[HSE] 2H-GaCuO2: calculated widest gap near the Fermi level = 2.443 eV, calculated gap between filled and empty levels = 2.443 eV [lab value: GaCuO2 (phase not stated): optical gap 3.6 eV (direct absorption edge, at F and L points)]
[rVV10] orthorhombic Sb2S3, substitutional arsenic impurity at the antimony site (As_Sb) (3-fold site), 1 in 16: calculated widest gap near the Fermi level = 1.156 eV, calculated gap between filled and empty levels = 1.156 eV [lab value: undoped Sb2S3 (orthorhombic, Pnma): band gap 1.7 eV (300 K)]
[WC] Zn2MgSe2Te (P3m1, trigonal), neutral tellurium on the selenium site (Te_Se) (site 3 of 4), 48-atom cell: calculated widest gap near the Fermi level = 0.570 eV, calculated gap between filled and empty levels = 0.570 eV
[r²SCAN0] H8CdCuO4Cl4 (P-1, triclinic), neutral cadmium self-interstitial (Cd_i), 36-atom cell: calculated widest gap near the Fermi level = 4.419 eV, calculated gap between filled and empty levels = 4.419 eV, net spin moment of the cell = 0.000 μB, largest spin moment on one atom = 0.000 μB
[PBEsol+SOC] Bi2SrS4 (Cmcm, orthorhombic): calculated widest gap near the Fermi level = 0.405 eV, calculated gap between filled and empty levels = 0.405 eV
[r²SCAN+rVV10] Co5Ba5O14 (P-3m1, trigonal): calculated widest gap near the Fermi level = 0.339 eV, calculated gap between filled and empty levels = 0.000 eV
[DD-RSH-CAM] SnCa2O4 (Pbam, orthorhombic), substitutional sodium impurity at the tin site (Na_Sn), 1 in 4: calculated widest gap near the Fermi level = 1.664 eV, calculated gap between filled and empty levels = 1.137 eV, net spin moment of the cell = 3 μB, largest spin moment on one atom = 0.877 μB [lab value: undoped SnCa2O4 (Pbam): band gap 5.05 eV]
[HSEsol] Ga5Al2N5P2 (P1), neutral Ga-on-Al antisite (3-fold site), 28-atom cell: calculated widest gap near the Fermi level = 0.813 eV, calculated gap between filled and empty levels = 0.813 eV